| compound | symmetry | theory | net moment [μB/atom] |
|---|---|---|---|
| RbFeO6Cl | P312 | PBE0 | 0.22 |